{"compound": "LiCuZrTe3", "space_group": "C2/m", "method": "r2SCAN", "density [g/cm³]": 5.61, "energy above competing phases [meV/atom]": 27, "cohesive energy [eV/atom]": 3.83}